Calculations on the TaNBr<sub>4</sub>(a) → TaBr<sub>4</sub>(a) + N(a) step on an ε-TaN(10-11) slab terminated by N with harmonic transition-state theory on RPBE//rev-vdW-DF2 (remark: a lower path, on which other bonds change too, may exist) yield a log10 of the forward rate constant in s⁻¹ (200 °C) of -11.8, a log10 of the forward rate constant in s⁻¹ (300 °C) of -7.5, a log10 of the forward rate constant in s⁻¹ (400 °C) of -4.5 and a log10 of the backward rate constant in s⁻¹ (300 °C, per site at unit coverages) of -4.7.
Calculations on the aqueous oxidation of the Si-Sb bond of Si(OH)3-SbH2 (a cluster model of antimony-doped silicon) by HO2⁻ (3 further explicit waters, etchant at 1 mol/L, multistep oxidation) with r²SCAN-D4/SMD//B3LYP-D4 (remark: this method missed its lab check; the change with temperature is unreliable) yield a log10 of the Eyring rate per bond in s⁻¹ (80 °C, 1 mol/L of etchant) of 6.9.
With r2SCAN, we obtain for an O atom (bonded to 1 Ga and 2 Zn; 3.45 Å from the defect) at an O vacancy (charge +2; the missing O was bonded to 4 Zn; nearest metals Zn at 2.1 Å, Zn at 2.6 Å, Zn at 2.7 Å, Zn at 2.8 Å and Zn at 3.4 Å) in amorphous Ga-Zn oxide (Ga:Zn = 1:5) (remark: not checked against measurements; a learned potential made the glass; without the cell's charged background, about 0.2 eV higher per unit of positive charge; with the core hole its sign may differ) an initial-state O 1s binding-energy shift (relative to its element's mean in the defect-free film) of -0.07 eV and an initial-state O 1s binding-energy shift (relative to the same atom without the defect) of 0.21 eV.
With HSE06 on r²SCAN geometries, we obtain for an O atom (bonded to 2 Ga and 1 Zn; 1.65 Å from the defect) at interstitial H (charge -1; as a hydroxyl; nearest metals Ga at 2.3 Å, Zn at 2.5 Å, Ga at 2.5 Å, Ga at 2.8 Å and Zn at 3.0 Å) in amorphous In-Ga-Zn oxide (In:Ga:Zn = 1:1:2) (remark: such values missed their lab check; a learned potential made the glass; metals trap two of the electrons, and in HSE06 such forms are almost never as stable as charge +1; includes a lasting rearrangement of the glass) a quadrupole coupling C_Q of ¹⁷O of 4.24 MHz.
With PBEsol, we obtain for the band of the symmetric Si-C stretch of CH3 bonded to Si (mixed with the Si-O stretch of O bonded to C and Si; motion of the slab's own bonds; one mode per cell) at the reacting site after the step O-H* + SiMe3(OMe) → O-SiMe2(OMe)* + CH4 on low-cristobalite SiO<sub>2</sub>(101) (single-silanol coverage: 4.9 nm⁻²) (1.6 nm² surface cell) (remark: such values missed their lab check in r2SCAN+rVV10; the product may have lower forms; less sure, as it couples to atoms that were held) a harmonic wavenumber of 582 cm-1.
Calculations on the etch step (*Si)3Si(CH3) + HF(g) → (*Si)2SiF(CH3) + *SiH (HF breaking the Si-Si back bond) on Si(111), with one H on each top Si atom (1.15 nm² cell) with transition-state theory on RPBE//r²SCAN+rVV10 (remark: r2SCAN+rVV10 missed its lab check on barriers; a lower path may exist) yield a log10 of the rate of crossing the barrier in s⁻¹ (from the gas at 1 Torr, per free site, 25 °C) of -32.5, a log10 of the rate of crossing the barrier in s⁻¹ (from the gas at 1 Torr, per free site, 250 °C) of -17.3 and a log10 of the rate of crossing the barrier in s⁻¹ (from the gas at 1 Torr, per free site, 600 °C) of -9.1.
With r²SCAN+rVV10, we obtain for the system of one Br atom and a single unsupported 1H-WSe<sub>2</sub> sheet without defects (at the maximum of the minimum-energy path through the sheet) (remark: bonds of the sheet break open; new bonds form within the sheet) a harmonic wavenumber of the guest with the sheet held still (highest mode) of 252 cm-1 and a harmonic wavenumber of the guest with the sheet held still (2nd highest mode) of 126 cm-1.
With r²SCAN ΔSCF, we obtain for an O atom (of a hydroxyl; neighbours Ga at 2.00 Å (which has 6 O), In at 2.14 Å (6 O); H at 0.979 Å; 0.98 Å from the defect) at interstitial H (charge +1; as a hydroxyl; nearest metals Ga at 2.5 Å, In at 2.5 Å, Ga at 2.7 Å, In at 2.7 Å and Ga at 3.0 Å) in indium gallium oxide (amorphous, 3 In per 1 Ga) (remark: a learned potential made the glass; includes a lasting rearrangement of the glass; without the cell's charged background, about 0.2 eV higher per unit of positive charge) a core-level O 1s binding-energy shift (relative to its element's mean in the defect-free film) of 1.36 eV.
With HSE06, we obtain for an iridium-for-gallium substitution in zinc-blende gallium monoarsenide (lowest-energy configuration for each charge state) a relaxation volume (charge +1, Fermi level at the valence band top) of -2.0 Å³, a relaxation volume (charge +1, Fermi level at the conduction band bottom) of 16.7 Å³, a slope of the formation energy with tensile biaxial strain in the (001) plane (charge +1, Fermi level at the valence band top, minimum over orientations) of -24 meV/%, a slope of the formation energy with tensile biaxial strain in the (001) plane (charge +1, Fermi level at the valence band top, maximum over orientations) of 28 meV/%, a slope of the formation energy with tensile strain under uniaxial stress along [110] (charge +1, Fermi level at the valence band top, minimum over orientations) of -44 meV/% and a slope of the formation energy with tensile strain under uniaxial stress along [110] (charge +1, Fermi level at the valence band top, maximum over orientations) of 21 meV/%.
Calculations on an O dangling bond (backed by two Hf) with added H near the interface of amorphous HfO2 on monolayer MoS2 (1.2 Å into the amorphous HfO2 from interface 1) with HISS (remark: one site in one model; a lower structure may be missing; not checked against measurements) yield a passivation reaction energy (negative if exothermic) exchanging atoms with H2 molecules (Fermi level at mid-gap of monolayer MoS2) of -2.17 eV.
With RPBE//rev-vdW-DF2, we obtain for the elementary step CH<sub>3</sub>CNCH<sub>3</sub>* + * → CH<sub>3</sub>NCCH<sub>2</sub>* + H* on Ni<sub>2</sub>Al<sub>3</sub>(10-11) with Al termination an activation barrier from the adsorbed reactant of 1.23 eV.
Calculations on a zirconium-for-lanthanum substitution next to a hydrogen interstitial defect in hexagonal lanthanum sesquioxide in P-3m1, trigonal (charge +1, spin 1/2, about C1 symmetry, nucleus: Zr with 5 O at 2.05 to 2.22 Å and 1 H at 2.42 Å, part of the defect, 2.42 Å from the atom with the most spin) with PBEsol on HSE06 geometries (remark: hardly checked against measurements for such a metal; this charge is never the stable one; much of the isotropic part may be the PAW potential's error; the isotropic part is numerically unsure by about 3 MHz; the orbital term is left out, and may be large; the isotropic part lacks core polarization) yield an isotropic ⁹¹Zr hyperfine coupling a of -187 MHz.
Calculations on Mn-for-Al substitution at the Al<sub>3</sub>Sc(111)‖w-AlN(000-1) (N-terminated) coincidence interface (1.16 nm² of interface per solute atom, surface cell ratio 4:13, relative rotation 13.9°, residual AlN strain 3.2% / 3.2%) with r2SCAN (remark: not checked against measurements; an idealized interface, with no sites tried inside the AlN) yield a segregation energy from a substitutional site in bulk Al3Sc (negative if bound) (most stable site) of -0.44 eV.
Calculations on the reaction NH3(g) → NH2* + H* (dissociative adsorption; NH2 goes to the Al atom and H to the As atom) at two bonded surface atoms (bare Al and bare As) on clean AlAs(110) (1.36 nm² cell) with r²SCAN+rVV10 (remark: charges from the smooth valence density) yield a Bader charge of the reacting As atom at the transition state of -1.33 e, a Bader charge of the reacting Al atom at the transition state of 2.11 e, a Bader charge of the reacting N atom at the transition state of -1.59 e and a Bader charge of the reacting H atom at the transition state of -0.04 e.
Calculations on the reaction IrF6(g) + 1/2 Si3H8(g) → IrSi(s) + 1/2 SiF4(g) + 4 HF(g) with CCSD(T) with measured sublimation enthalpies and rev-vdW-DF2's formation energy of the solid yield a reaction enthalpy at 298 K of -12.38 eV.
With r2SCAN, we obtain for a nitrogen-for-carbon substitution next to a silicon monovacancy in 4H-carborundum in P6<sub>3</sub>mc, hexagonal (C_h–Si_k site pair, total magnetization 1 μ_B (q = 0) and 2 μ_B (q = -1)) (remark: may be a broken-symmetry spin state; such values missed their lab check) an emission width at 0 K (electron capture at charge 0) of 0.33 eV and an emission width at 0 K (hole capture at charge -1) of 0.33 eV.